compound	symmetry	case	method	remark	result
ZrNiCuSi<sub>2</sub>	I-4m2	(100) surface, 7.4 Å film	HISS+SOC	doubtful: it includes the strain energy of another functional's geometry	surface energy per unit area 2.42 J/m^2
HfW<sub>3</sub>C<sub>4</sub>	P-1	Zr<sub>W</sub> center (site 2 of 2), 1 in 12	r²SCAN	-	ΔE<sub>sub</sub> -3.07 eV
TaPtGe	P2<sub>1</sub>/m	-	r²SCAN+SOC	-	volume per atom 16.2 Å^3/atom
GaAl4AsSb4	R3m	-	PET-OMat-S (machine-learned potential)	-	volume per atom 29.0 Å^3/atom
ordered CdS<sub>0.4</sub>Se<sub>0.2</sub>Te<sub>0.4</sub>	Cm	-	Stillinger-Weber (force field)	without LO-TO splitting	top zone-centre optical mode 356 cm-1
WMo2ReSe8	Pm	free-standing 2D crystal, number of layers: 3	optB86b-vdW	-	N(E) within ~0.2 eV of E<sub>F</sub> 0.503 states/eV per atom
Hf<sub>4</sub>C<sub>2</sub>AsSe	P-6m2	(11-20) surface, 5.1 Å film	rev-vdW-DF2	-	N(E) within ~0.2 eV of E<sub>F</sub> 0.626 states/eV per atom
AlB2-type vanadium diboride	-	Br<sub>B</sub> center, 1 in 16	HSE	-	ΔE<sub>sub</sub> 10.60 eV
Ta<sub>3</sub>C<sub>2</sub>	R-3m	Zr<sub>Ta</sub> center (6-fold site), 1 in 21	GGA-PBEsol	-	N(E) within ~0.4 eV of E<sub>F</sub> 0.317 states/eV per atom
Ti<sub>6</sub>GeSi<sub>2</sub>	P-62m	(10-10) surface, 17.8 Å film	HSE	doubtful: it includes the strain energy of another functional's geometry	surface energy per unit area 2.58 J/m^2
Ni<sub>4</sub>InSb	Cmcm	(010) surface, 8.7 Å film	r²SCAN	-	surface energy per unit area 1.39 J/m^2
Ag4CuIn	Amm2	(010) surface, 7.4 Å film	HSE	doubtful	electron work function 4.01 eV